First-principles data

HSE06 hybrid DFT predicts that Pb₂Ge₃C (space group Cm, no. 8) has a calculated E_g of 0.00 eV.